Formula & Space group & Functional & Formation energy [eV/atom] \\
\hline
NiAg2In & I4/mmm & r2SCAN+rVV10 & 0.06 \\